We ran r2SCAN+rVV10 on Ni(111) with adsorbed NH2 and no other surface species or termination layer (1.20 intact molecules per nm²) and found that its shortest bond from adsorbate N to surface Ni is 1.92 Å and its largest change in N-H bond length on adsorption is -0.009 Å.

When HiPr-amd adsorbed on Ni-terminated δ-Ni2Si(100) (axes b < a < c) (HiPr-amd: N,N'-diisopropylacetamidine) is calculated with rev-vdW-DF2, the shortest bond from adsorbate N to surface Ni is 2.00 Å, the longest C-C bond length within the adsorbate is 1.53 Å and the longest C-N bond length within the adsorbate is 1.52 Å.

When NH2 on clean NiAl(110) (1.08 intact molecules per nm²) is calculated with r2SCAN+rVV10, the shortest bond from adsorbate N to surface Ni is 2.02 Å, the shortest bond from adsorbate N to surface Al is 1.91 Å and the largest change in N-H bond length on adsorption is -0.012 Å.

We ran r2SCAN+rVV10 on Hf(NEtMe)4 adsorbed on bare NiSi(010), in the setting Pnma, whose b is the shortest axis (0.44 intact molecules per nm²) (remark: the thin slab distorts; the surface is metastable, as it has a lower form) and found that its shortest bond from adsorbate N to surface Ni is 2.06 Å, its shortest bond from adsorbate N to surface Si is 1.93 Å, its largest change in Hf-N bond length on adsorption is 0.237 Å, its largest change in C-N bond length on adsorption is 0.050 Å and its largest change in C-H bond length on adsorption is -0.017 Å.